crystal, symmetry, case, functional, remark, result
"TiCl4 adsorbed on fluorinated hexagonal La2O3(0001), with 15.0 F per nm²", -, associative (non-dissociative) adsorption at 0.83 nm⁻², r2SCAN+rVV10, "one of several forms of this termination; the surface is metastable, as it has a lower form", adsorbate net charge from Bader analysis 0.03 e; adsorption-induced vacuum level shift 0.22 eV
CHCH(C)O adsorbed on Ir(211), -, -, optB88-vdW//rev-vdW-DF2, the same calculation in rev-vdW-DF2 missed its lab check, "formation energy relative to CH₄(g), H₂O(g) and H₂(g) 3.62 eV"
W, "Pm3̄n, No. 223", solute Al atoms, DFT (r2SCAN), this method missed its lab check on differences between solutes, "equilibrium activation energy for diffusion by the vacancy mechanism, relative to its most stable site 6.57 eV"
SF₄ adsorbed at the bare (110) facet of RuAl, -, associative (non-dissociative) adsorption at 1.00 nm⁻², r2SCAN+rVV10, "at best metastable, as a reacted form is lower in r2SCAN+rVV10", adsorbate net charge from Bader analysis -0.04 e; ΔΦ_ads -0.58 eV
"GaMe3 adsorbed on bare Si(100), with buckled dimers (p(2×2))", -, "coverage 0.85 per nm², reacted: split into GaC2H6 (on Si) and CH3 (on Si), 1 Ga-C bond opened", HSE06-D3//r2SCAN+rVV10, the same calculation in r2SCAN+rVV10 missed its lab check; other products may be lower, "adsorption energy with surface reaction, referenced to the gas-phase molecule (exothermic negative) -3.03 eV"
rutile TiO₂ codoped with 1 Al_Ti and 1 Ta_Ti per 8 f.u., -, "epitaxial (110) film at a biaxial strain of +2%, most stable of the arrangements tested, P1 structure", DFT (LDA), not checked against measurements; for one orientation of the dopants, strain energy relative to the unstrained cell 42.2 meV per formula unit; average in-plane stress (tensile positive) 9.9 GPa
TiN, "Fm3̄m, No. 225", "vacancy-mediated migration of Cu, substitutional on the Ti site, paired with V_Ti", DFT (r2SCAN), -, "QB(Cu, TS) from Bader charge analysis 0.66 e; local magnetic moment on Cu in the transition state 0.0 Bohr magnetons; relaxation volume at the saddle point 3.3 Å^3; closest Cu-N contact in the saddle-point configuration 1.95 Å; closest Cu-Ti contact in the saddle-point configuration 2.51 Å"
gas-phase DI process e⁻ + Ni(CO)₂(OH₂) → 2e⁻ + Ni(CO)₂⁺ + H₂O, -, -, CCSD(T)//ωB97X-D3(BJ), not checked against measurements; some of this molecule's thresholds have a large triples correction, "Eth (thermochemical, 0 K) 8.51 eV"
ψ-Au₃In₂, -, r2SCAN-relaxed structure, LAK + Boltzmann transport with a constant mean free path, the same calculation in r2SCAN missed its lab check; the lattice has imaginary phonons at 295 K in one or more functionals, ordinary Hall coefficient for B ∥ a and ωcτ ≪ 1 at 295 K (RH < 0 for electrons) 0.678 ×10⁻¹⁰ m³/C; initial slope dρ_H/dB of the ordinary Hall resistivity at 295 K for B ∥ c (negative if electron-like) 0.685 ×10⁻¹⁰ m³/C; orientationally averaged weak-field ordinary Hall coefficient at 295 K 0.681 ×10⁻¹⁰ m³/C
dipolar dissociation (DD) of an isolated RuH₂(PF₃)₄ molecule by electron impact to give PF₃⁻ and isomerized RuH₂(PF₃)₃⁺, -, -, B2GP-PLYP-D3(BJ)//ωB97X-D3(BJ), not checked against measurements, "Eth (thermochemical, 0 K) 10.63 eV"
monoclinic HfO₂, -, "C_O, lowest-energy configuration for each charge state", DFT (r2SCAN), the supercell may bias an open shell's anisotropy; not checked against measurements, "minimum principal component of the elastic dipole tensor, charge state +3, Fermi level at the valence band maximum (positive for expansion) -6.7 eV; second-largest principal value of the elastic dipole tensor Pij at q = +3 with the Fermi level at the valence band edge (positive sign for expansion) 1.4 eV; highest principal component of the elastic dipole tensor, P_max (charge state +3, Fermi level at the valence band maximum, positive for expansion of the host) 7.3 eV"
"(Al, H) co-doped rutile TiO₂ (1 Ti-site Al and 1 interstitial H in 8 f.u.)", -, "most energetically favorable configuration examined, (101) film epitaxially constrained to the SnO₂ lattice, symmetry P1, ideal rutile parent-cell axes", DFT (LDA), "not checked against measurements; for one orientation of the dopants; the cell is polar, so this may be a frozen ferroelectric's response; undoped rutile TiO2 comes out much too soft; includes local shifts around the defects", ionic polarisation using formal charges 21.5 μC/cm2